A two-dimensional crystal of AA-stacked graphite (C) (1 ML) was studied in r²SCAN+rVV10, where its mean distance to the nearest neighbour equals 1.419 Å, its height between the outermost atoms equals 0.000 Å and its lattice constant a equals 2.457 Å.

Within PET-OMAD-S+D3(BJ) (machine-learned potential), Al<sub>2</sub>Se<sub>2</sub>Te [I4<sub>1</sub>md] is found to have an elastic constant C44 of 23.21 GPa, a Poisson's ratio (Hill average) of 0.215, a longitudinal speed of sound in a polycrystal of 3.455 km/s, a transverse speed of sound in a polycrystal of 2.083 km/s and an elastic Debye temperature of 230.9 K.

Within DFT-HSE06, a TiPdIn(10-10) slab [P6<sub>3</sub>/mmc] (8.0 Å thick film) is found to have a theoretical band gap of 0.00 eV.

Within PET-OMat-S (machine-learned potential), an YNbN<sub>2</sub>(11-20) slab [P6<sub>3</sub>/mmc] (4.7 Å thick film) is found to have a surface energy of 2.03 J/m2.

Within DFT (LDA), Hg<sub>4</sub>TeSO<sub>8</sub> [P2] is found to have a theoretical smallest direct gap of 1.456 eV.

Within DFT-r2SCAN, a neutral Sb-site vacancy (site 3 of 3) in Ga<sub>2</sub>Al<sub>5</sub>As<sub>4</sub>Sb<sub>3</sub> [R3m] (cell size N<sub>atoms</sub> = 42) is found to have a mean outward shift of the defect site's first shell of neighbours of -0.272 Å and a largest shift of a host atom of 0.521 Å.

Hf<sub>2</sub>PdCu [P4/mmm] was studied in r²SCAN+rVV10+SOC, where its density of states within about 0.4 eV of the Fermi level equals 0.857 states/eV per atom.

Within MACE-MPA-0 (machine-learned potential), a neutral Ti-site vacancy (6-fold site) in Ti<sub>5</sub>Ga<sub>3</sub> [C2/c] (Ga-rich environment, 32 atoms per supercell) is found to have a defect formation energy of 1.29 eV.

Within SevenNet-l3i5+D3(BJ) (machine-learned potential), a neutral S vacancy in AgAuS [P21/m] (36-atom cell, from the pure elements) is found to have a defect formation energy of 2.02 eV.

A two-dimensional crystal of LiCrBr<sub>4</sub> [P2/m] (number of layers: 2) was studied in vdW-DF-C09, where its ionization energy equals 5.97 eV.

A two-dimensional crystal of TaSnPtS<sub>6</sub> [Cm] (1 ML) was studied in DFT-HSE06, where its theoretical band gap equals 0.00 eV.

Ga substituting for Hg in BaHg2 [Imma] (1 in 16) was studied in DFT (LDA) (remark: doubtful: it includes the strain energy of another functional's geometry), where its substitution energy equals -0.70 eV.